First-principles data

According to r²SCAN, the (001) surface of CrAl12 (Im-3) (11.2 Å film) has an average DOS within approximately ±0.2 eV of the Fermi level of 0.416 states/eV per atom.

According to r²SCAN, Li2MgNi3H9 (P-3m1, #164) has an atomic volume of 7 A^3/atom.

According to r²SCAN, a neutral C vacancy (V_C) in Ge8SiC (Imm2, #44) (supercell of 50 atoms) has an average DOS within approximately ±0.4 eV of the Fermi level of 0.142 states/eV per atom.

According to PET-OMat-S+D3(BJ) (machine-learned potential), RhAsP (P21, #4) has a Hill shear modulus of 84.73 GPa, a modulus of elasticity (Hill average) of 216.2 GPa, a Poisson's ratio (Voigt–Reuss–Hill average) of 0.276, an isotropic aggregate V_P of 6.154 km s⁻¹, a polycrystalline transverse sound velocity of 3.423 km s⁻¹ and an elastic Debye temperature θ_D of 450.6 K.

At the GGA-PBEsol level, Rh incorporated on the Pd sublattice (Rh_Pd) in β-PdCu (substituted fraction x = 1/16) (remark: doubtful: the average over energy may be far from the value at the Fermi level itself, and can even change the other way) shows an average DOS within approximately ±0.4 eV of the Fermi level of 1.128 states/eV per atom.

At the GGA-PBEsol level, the (10-11) facet of CoPt4 (R-3m, #166) (d_slab = 7.1 Å) shows a magnetization M of 0.6 μB/atom.

According to WC, the (100) surface of Zr2Ni2In (Cmmm) (7.8 Å film) (remark: doubtful: it includes the strain energy of another functional's geometry) has a surface energy per unit area of 2.1 J/m².

According to GGA-PBEsol, the (0001) surface of Ta2Mo3 (R-3m) (9.3 Å film) has a calculated bandgap energy of 0.0 eV.

According to HSE, ordered Mg0.4Zn0.6S0.6Te0.4 (R3m, #160) has a unit-cell parameter a of 4.126 Å, a c lattice constant of 50.14 Å, a crystallographic density D_x of 4.016 g/cm3, an avg. NN distance r_NN of 2.446 Å and a minimum interatomic distance of 2.344 Å.

According to r²SCAN, the (100) facet of MgInAl (P4/nmm, #129) (d_slab = 9.3 Å) has a surface energy per unit area of 0.6 J/m².

According to r2SCAN+rVV10, Sc3NiAu2 (P4/mmm) has an average DOS within approximately ±0.4 eV of the Fermi level of 0.694 states/eV per atom.

At the PET-MAD-S 1.6 (machine-learned potential) level, NaAcPo2 (R-3m, #166) shows an atomic volume of 38 A^3/atom.

At the SG4 level, the (010) facet of CdHg2S2Se (Cmc21, #36) (d_slab = 7.3 Å) shows an ionization potential (IP) of 5.5 eV.

At the SG4 level, a neutral Co vacancy (V_Co) in SrCo3B2 (P6/mmm, #191) (supercell of 36 atoms) shows an average DOS within approximately ±0.4 eV of the Fermi level of 0.552 states/eV per atom.

According to MS-PBEl, a neutral Cu antisite on the Ni site (Cu_Ni) in Ni2Cu13 (P-1, #2) (30-atom host supercell, Cu-rich regime) (remark: doubtful: it includes the strain energy of another functional's geometry) has an energy of formation of 0.0 eV.

At the HSE level, ordered Sr2Si0.5Ge0.5O4 (F222, #22) shows a calculated bandgap energy of 5.3 eV.

At the EV93 level, Pb3CdSeTe3 (Amm2, #38) shows a CBM effective mass of 0.22 m_0.

According to MACE-MPA-0 (machine-learned potential), Ba3SrIr2O9 (P-3m1, #164) has an atomic volume of 17 A^3/atom.

At the GGA-PBEsol level, GdAlH6 (R-3m) shows an atomic volume of 8 A^3/atom.

According to r²SCAN, a neutral Ga vacancy (V_Ga) in GaAl5 (P-3m1, #164) (supercell of 24 atoms) has a mean outward relaxation of the nearest neighbours around the defect of -0.037 Å and a maximum atomic displacement in the host lattice of 0.076 Å.

At the r²SCAN level, Se incorporated on the Cl sublattice (Se_Cl) (site 1 of 2) in Cs4AuHCl2 (P2/m, #10) (substituted fraction x = 1/8) shows a total spin moment m_s of the cell of 1 μB.

At the GAM level, a (100) film of BaPt2Zn4 (about 8 Å thick (on the ordered crystal's own axes), with Mg for the outermost Zn) shows an E_vac − E_F of 3.3 eV.

According to GGA-PBEsol, Pt substituting for Ni (site 3 of 3) in Co3Ni5 (Cmmm) (1 in 20) has an average DOS within approximately ±0.4 eV of the Fermi level of 1.235 states/eV per atom, a spin polarization near E_F of -68.72 %, a total spin moment m_s of the cell of 33.04 μB and a maximum local spin moment of 1.732 μB.

At the SevenNet-l3i5+D3(BJ) (machine-learned potential) level, Ga incorporated on the Sn sublattice (Ga_Sn) in RbSnBi (P63mc, #186) (substituted fraction x = 1/8) shows a substitution energy of 0.2 eV.